DFT results

* Ge3Si3C2 in Pm: LDA (remark: doubtful: it includes the strain energy of another functional's geometry) formation energy 0.5 eV per atom
* Ba2MgP2 in Cmc2_1: BEEF-vdW (remark: doubtful: it includes the strain energy of another functional's geometry) formation energy -1.0 eV per atom
* Ca4Nb4SnGe3 in Amm2: r²SCAN formation energy -0.5 eV per atom
* Ag3In in Pmmn: PBEsol formation energy -0.1 eV per atom
* Tl2ZrSe3 in P2_1/m: HSE06 formation energy -1.0 eV per atom
* PbZnTe2 in P3m1, sheet, 1 layer: PBEsol (remark: doubtful: it includes the strain energy of another functional's geometry) formation energy -0.2 eV per atom
* Li6Nb2O7 in P-1: PBEsol formation energy -2.3 eV per atom
* HgMg2ZnTe4 in Pmm2: HSE06 formation energy -0.7 eV per atom
* NiMoAlB2 in C2/m: r²SCAN formation energy -0.2 eV per atom
* Ba2Au2SnAs in P-6m2: HSE06 (remark: doubtful: it includes the strain energy of another functional's geometry) formation energy -0.9 eV per atom
* Hf4Co2Ni2SiGe7 in Cm: PBEsol formation energy -0.5 eV per atom
* CaRhNiSi2 in I-4m2: LDA (remark: doubtful: it includes the strain energy of another functional's geometry) formation energy -0.8 eV per atom
* Zr3Ni4BiAsSb2 in I222: GAM formation energy -0.2 eV per atom
* BiSF in P3m1, sheet, 1 layer: PET-MAD-S 1.6+D3(BJ) (machine-learned potential) formation energy -1.3 eV per atom
* Mg2Cd2PdPtCu6 in R3m: vdW-DF2 (remark: doubtful: it includes the strain energy of another functional's geometry) formation energy -0.2 eV per atom
* TaNbMo2 in P4/mmm: LDA (remark: doubtful: it includes the strain energy of another functional's geometry) formation energy -0.1 eV per atom
* BaHfAs2 in P6_3/mmc: PET-OMat-S (machine-learned potential) formation energy -1.0 eV per atom
* Sr3Ga2As4 in C2/m: HSE06 (remark: doubtful: it includes the strain energy of another functional's geometry) formation energy -0.9 eV per atom
* Sc2Pt10SiGe in I4/mmm: HSE06 (remark: doubtful: it includes the strain energy of another functional's geometry) formation energy -1.1 eV per atom
* La2IrRh2Hg in C2/m: PET-MAD-S 1.6 (machine-learned potential) formation energy -0.6 eV per atom
* Fe6SiSn2 in P-62m: PBEsol formation energy 0.0 eV per atom
* Li2CO3 in P6_3/mmc: BLYP (remark: doubtful: it includes the strain energy of another functional's geometry) formation energy -1.8 eV per atom; vs observed: Li2CO3 (C2/c): formation enthalpy = -1215.9 kJ/mol (298 K)
* Ba2H2BrCl3 in Pm: PBEsol formation energy -1.9 eV per atom
* V7Sn in I4/mmm: r2SCAN+SOC (remark: doubtful: it includes the strain energy of another functional's geometry) formation energy -0.1 eV per atom